DFT results

| crystal | symmetry | method | remark | result |
|---|---|---|---|---|
| Ag2ScGaSe4 (silver scandium gallium selenide) | I-4 | r2SCAN+rVV10 and r2SCAN | signs depend on the cell's orientation | piezoelectric coefficient d14 15.9 pC/N; piezoelectric coefficient d15 -3.6 pC/N; piezoelectric coefficient d31 -3.9 pC/N; piezoelectric coefficient d36 1.1 pC/N |
| Mg2MnSnO6 (magnesium manganese tin oxide) | R3 | r2SCAN+U and HSE06 | signs depend on the cell's orientation | piezoelectric coefficient d11 -1.3 pC/N; piezoelectric coefficient d14 -0.3 pC/N; piezoelectric coefficient d15 2.0 pC/N; piezoelectric coefficient d22 0.4 pC/N; piezoelectric coefficient d31 -1.3 pC/N; piezoelectric coefficient d33 2.2 pC/N |
| MgZn3O4 | Cm | DFT-r2SCAN | signs depend on the cell's orientation | piezoelectric coefficient d11 -5.6 pC/N; piezoelectric coefficient d12 5.7 pC/N; piezoelectric coefficient d13 -0.7 pC/N; piezoelectric coefficient d15 -17.5 pC/N; piezoelectric coefficient d24 5.2 pC/N; piezoelectric coefficient d26 10.3 pC/N |
| MoNNa3O3 | Pmn21 | DFT-r2SCAN | signs depend on the cell's orientation | piezoelectric coefficient d15 7.0 pC/N; piezoelectric coefficient d24 11.2 pC/N; piezoelectric coefficient d31 13.8 pC/N; piezoelectric coefficient d32 9.4 pC/N; piezoelectric coefficient d33 -32.2 pC/N |
| BaF6Te | Fdd2 | DFT-r2SCAN | signs depend on the cell's orientation | piezoelectric coefficient d15 7.9 pC/N; piezoelectric coefficient d24 -1.4 pC/N; piezoelectric coefficient d31 -1.3 pC/N; piezoelectric coefficient d32 -1.9 pC/N; piezoelectric coefficient d33 18.4 pC/N |
| BaGa2S6Si | P1 | DFT-r2SCAN | signs depend on the cell's orientation | piezoelectric coefficient d21 2.4 pC/N; piezoelectric coefficient d22 -3.6 pC/N; piezoelectric coefficient d23 -0.7 pC/N; piezoelectric coefficient d24 -3.6 pC/N; piezoelectric coefficient d25 -7.6 pC/N; piezoelectric coefficient d26 -1.6 pC/N |
| BaAl4Se7 | Pc | r2SCAN+rVV10 and r2SCAN | signs depend on the cell's orientation | piezoelectric coefficient d11 -7.9 pC/N; piezoelectric coefficient d12 2.6 pC/N; piezoelectric coefficient d13 4.8 pC/N; piezoelectric coefficient d15 -0.2 pC/N; piezoelectric coefficient d24 -8.9 pC/N; piezoelectric coefficient d26 -2.6 pC/N |
| MgZnS2 | P-4m2 | DFT-r2SCAN | signs depend on the cell's orientation | piezoelectric coefficient d15 -6.9 pC/N; piezoelectric coefficient d31 -2.4 pC/N |